C9H18N4O6 (P1) / r²SCAN / r²SCAN energy gap without spin-orbit interaction: 5.06 eV